Computed values

compound  space group  case  method  cell volume per atom [Å3/atom]
In2SbAs  P3m1  1 + 1 superlattice  SevenNet-0 (machine-learned potential)  33.0